First-principles data

r2SCAN meta-GGA gives CsLiZnS₂ (space group I4̄m2) a hydrostatic pressure coefficient of the energy gap of 115 meV/GPa, a calculated dE_g/d ln V of -3.79 eV, a calculated aV (lowest direct gap) of -3.79 eV and an inverse volume compressibility of 33.1 GPa.

r2SCAN meta-GGA gives RhIr2O6 (space group P321) a density of states at the Fermi level with spin-orbit coupling of 0.47 per eV per atom and a SOC-corrected cohesive energy of 4.80 eV atom⁻¹.

r2SCAN meta-GGA gives TaVGe (space group Pnma) a DOS at the Fermi level of 0.38 per eV per atom.

r2SCAN meta-GGA predicts that Ca2NiCuSn4 (space group Amm2) has a shear modulus of 25.8 GPa, a modulus of elasticity in tension of 68.1 GPa, a Poisson coefficient of 0.32, a ρ_calc of 6.01 g/cm3, an inverse volume compressibility of 61.0 GPa and an AU of 1.1.